Calculated properties

| Crystal | Space group | System | Theory | Remark | Result | measured |
|---|---|---|---|---|---|---|
| SnSe$_{2}$(110) slab | I$\bar{4}$2d | 8.2 Å thick layer | r2SCAN+rVV10 | doubtful: it includes the strain energy of another functional's geometry | surface energy 0.6 J m-2 | - |
| GaInO$_{3}$(11$\bar{2}$0) slab | R3c | 10.5 Å thick layer | PET-OMAD-S+D3(BJ) (machine-learned potential) | - | surface energy 1.6 J m-2 | - |
| CaMn$_{2}$PAs(11$\bar{2}$0) slab | P3m1 | 3.7 Å thick layer | LDA | - | average nearest-neighbor distance ⟨d$_{NN}$⟩ 2.350 Å; distance between the top and bottom atomic planes of the slab 2.415 Å; closest atom–atom distance 2.193 Å | - |
| sphalerite-type CdSe | - | - | bond-order (force field) | - | Voigt–Reuss–Hill shear modulus 18.51 GPa; polycrystalline Young's modulus (Hill) 49.69 GPa; C$_{11}$ 70.57 GPa; C$_{12}$ 43.50 GPa; C$_{44}$ 22.82 GPa; ω$_{max}$(Γ) of the simulation cell 227.3 cm^-1 | CdSe (F-43m): Young's modulus = 53 GPa (film, on GaSb (211)B substrate, nanoindentation); CdSe (P63mc): shear modulus = 15.3 GPa |
| beta-AuSe | C2/m | Zn substituting for Au (4-fold site), 1 in 16 | PBE+D3(BJ) | - | a 7.644 Å; b-axis lattice constant 3.744 Å; lattice parameter c 6.507 Å; ⟨d⟩ from the doped site to its 4 NNs 2.528 Å; relative change in volume per atom -1.611 % | - |
| TaW2Mo2N5 | P-6m2 | neutral N vacancy (next to 6 W), 40-atom cell | PBE | - | avg. 1NN radial relaxation around the defect (+ outward, − inward) -0.038 Å; largest displacement of a host atom 0.070 Å | - |
| PdInSn(11$\bar{2}$0) slab | P3m1 | 8.6 Å thick layer | PBE | - | average nearest-neighbor distance ⟨d$_{NN}$⟩ 2.690 Å; distance between the top and bottom atomic planes of the slab 6.975 Å; closest atom–atom distance 2.643 Å | - |
| GeS | - | sheet | PBE | - | electron affinity 3.3 eV | - |
| NbWS4 | Cm | sheet, 1 layer | r2SCAN+D3(BJ) | - | average nearest-neighbor distance ⟨d$_{NN}$⟩ 2.419 Å; z$_{max}$ − z$_{min}$ of the atomic positions 3.124 Å; a 3.263 Å; b-axis lattice constant 5.664 Å | - |
| AgCu2Sn | P21/m | (010) surface, 4.3 Å film | r²SCAN | - | DOS near E$_{F}$ (about ±0.2 eV) 0.501 states/eV per atom | - |
| GaAl$_{2}$AsSb$_{2}$(010) slab | Imm2 | 19.1 Å thick layer | r²SCAN | - | surface energy 0.7 J m-2 | - |
| ordered In$_{0.25}$Ga$_{0.75}$P | R3m | - | rSCAN | - | calculated widest band gap in the vicinity of the Fermi level 1.298 eV; calculated E$_{LUMO}$ − E$_{HOMO}$ 1.298 eV | - |
| half-Heusler TaFeSb(110) slab | - | 18.9 Å thick layer | PBEsol | doubtful: it includes the strain energy of another functional's geometry | surface energy 2.4 J m-2 | - |
| ordered In$_{0.25}$Ga$_{0.75}$P$_{0.25}$Sb$_{0.75}$ | Cm | - | PBEsol | - | mean In–neighbor distance (4 nearest neighbors) 2.701 Å; mean Ga–neighbor distance (4 nearest neighbors) 2.602 Å | - |
| BaGaSn$_{4}$ | P3m1 | - | PBEsol | - | volume per atom 28 Å³/atom | - |
| C54 TiGe$_{2}$(001) slab | - | 6.6 Å thick layer | PBE | - | surface energy 1.5 J m-2 | - |
| tetragonal YC$_{2}$(100) slab | - | 5.4 Å thick layer | r²SCAN | - | DOS near E$_{F}$ (about ±0.2 eV) 0.364 states/eV per atom | - |
| Hf3Se5Te | - | sheet | PBE0@PBE | - | IP 6.1 eV | - |
| K$_{2}$TaAsO$_{6}$ | Fm$\bar{3}$m | - | PBE | - | ΔH$_{f}$ -1.9 eV per atom | - |
| TaSi(0001) slab | P6$_{3}$/mmc | 19.7 Å thick layer | LDA | - | average nearest-neighbor distance ⟨d$_{NN}$⟩ 2.435 Å; distance between the top and bottom atomic planes of the slab 18.16 Å; closest atom–atom distance 2.412 Å | - |
| L10 CuNi | P4/mmm | (110) surface, 12.2 Å film | PBEsol | - | workfunction 5.0 eV | - |
| MoReS$_{4}$ | Cm | sheet, layer count 1 | PBE+D3(BJ) | - | DOS near E$_{F}$ (about ±0.2 eV) 0.510 states/eV per atom | - |
| Mg3F2Br4 | I4/mmm | (100) surface, 15.7 Å film | PBE | - | IP 7.3 eV | - |
| YLuB$_{4}$C$_{4}$ | P4/m | neutral carbon vacancy, pure-element reservoirs, 40-atom supercell | PBEsol | - | formation energy E$_{f}$ 3.3 eV | - |